DFT results

[Zn(CH<sub>3</sub>S)(H<sub>2</sub>O)<sub>4</sub>]+ (solvent: water) (distorted trigonal bipyramidal, singlet, ligand bound by 1 thiol S; ligand, in any protonation state: methanethiolate) was studied in B3LYP-D4/C-PCM with no outer waters, where its O–H bond length for the most positively charged H equals 0.972 Å, its ZPE correction equals 358.0 kJ mol⁻¹ and its CN of Zn equals 5.
Within binary-encounter-Bethe (BEB) theory on Hartree-Fock orbitals with an ωB97M-V threshold, gaseous BaCl2 (name: barium dichloride) (remark: not checked against measurements; too low, as an outer core shell is left out) is found to have a total electron impact ionisation cross-section at 100 eV of 10.8 Å², a total electron impact ionisation cross-section at 200 eV of 7.88 Å², a total electron impact ionisation cross-section at 500 eV of 4.34 Å² and a total electron impact ionisation cross-section at 1000 eV of 2.56 Å².
Within PBEsol on r²SCAN geometries, the model's 3 Mo atoms bonded to eight Mo, one O and one Si in the electrode in a stack of metal-insulator-metal stack (amorphous SiO<sub>2</sub>, Mo(110) electrodes, O excess of 1.8 atoms/nm²) (remark: atoms' shifts narrowly missed their lab check; one small model of the interface; the stack has a lower, rebuilt form) is found to have a mean initial-state Mo 3d binding energy shift relative to the electrode-interior average of 0.01 eV, a minimum initial-state ΔE<sub>B</sub>(Mo 3d) relative to the mean E<sub>B</sub> inside the electrode of -0.02 eV and a maximum Mo 3d initial-state CLS with respect to the average line position in the electrode interior of 0.03 eV.
Within r²SCAN ΔSCF on r²SCAN+rVV10 geometries, a C atom (bonded to 2 H, O and C) of intact adsorbed EtOH on bare GaAs(110) (coverage 0.74 per nm²) (remark: its lab check passed, but had no case like this; less sure, as electrons probably drifted into a level that the hole pulls down) is found to have a C 1s BE (vs. E<sub>vac</sub> of the adsorbate-free surface, one-point calibration to experiment) of 291.95 eV.
Within RPBE//rev-vdW-DF2, the TaCl<sub>5</sub> + SiH<sub>3</sub> → TaCl<sub>4</sub> + SiH<sub>3</sub>Cl reaction with all species adsorbed on Si-terminated TaSi<sub>2</sub>(10-12) (remark: the barrier may be far too high, as the path may not begin at the reactant's lowest pose; further bonds break past the saddle) is found to have an activation barrier with respect to the separately adsorbed reactants of 1.15 eV.
Within RPBE, one Ru adatom at the A step of Ag(111), the step with a square microfacet (remark: the adatom is metastable, as it's lower once it enters or rearranges the surface) is found to have a total-energy difference, adatom at the base of the step minus adatom on the terrace of -0.709 eV.
Within ωB97M-V//r²SCAN+rVV10, the reaction O-H* + SiMe2(NMe2)2 → O-SiMe(NMe2)2* + CH4 (first ligand exchange) on α-cristobalite SiO2(101) with 4.9 single silanols per nm² (1.63 nm² cell) (remark: not checked against measurements) is found to have a reactant adsorption energy (negative if bound) of -0.95 eV, an E<sub>rxn</sub> (separated products vs. separated reactants) of -1.98 eV, a reaction energy ΔE, separated reactants → separated products, at the most favorable site found of -2.07 eV, an energy of the adsorbed products relative to the separated reactants, before desorption of -2.17 eV and a desorption energy of the gaseous product of 0.19 eV.
the reaction Al(CH3CH(CH2)CH3)2(CH3O)* → Al(CH3CH(CH2)CH3)(CH3O)* + CH3CH(CH2)CH3* on Al-terminated Al3Ta(110) was studied in rev-vdW-DF2 (remark: this method missed its lab check; the path may not begin at the reactant's pose; the top lies below the separated reactants or products), where its transition-state energy referenced to the vapor-phase reactant equals -2.21 eV.